When SbTe4 (P4/mcc) (+1.6% biaxial strain in the (001) plane) is calculated with DFT-PBEsol, the length of lattice vector a is 6.441 Å, the cell parameter along the c axis is 7.537 Å, the calculated density is 6.714 g/cc, the mean nearest-neighbour (NN) spacing is 2.951 Å, the d_min(Sb–first shell) is 3.219 Å and the maximum first-shell Sb–neighbour separation r_max is 3.219 Å.
When O8Ti3V (No. 71) (uniaxially strained by +1% along [010]) is calculated with DFT-PBE, the length of lattice vector a is 5.868 Å, the cell length b is 6.597 Å, the cell parameter along the c axis is 6.570 Å, the calculated density is 4.212 g/cc, the mean nearest-neighbour (NN) spacing is 1.942 Å and the d_min(O–first shell) is 1.919 Å.
We ran DFT-PBEsol on AgAlTe2 (No. 6) (uniaxially strained by +1.5% along [100]) and found that its length of lattice vector a is 7.519 Å, its cell length b is 7.795 Å, its cell parameter along the c axis is 7.378 Å, its calculated density is 5.996 g/cc, its mean nearest-neighbour (NN) spacing is 2.704 Å and its d_min(Te–first shell) is 2.727 Å.
When O4ScTa (No. 36) (at a pressure of 5 GPa) is calculated with DFT (r2SCAN), the length of lattice vector a is 3.719 Å, the cell length b is 15.25 Å, the cell parameter along the c axis is 5.152 Å, the calculated density is 6.590 g/cc, the mean nearest-neighbour (NN) spacing is 1.943 Å and the d_min(Sc–first shell) is 2.053 Å.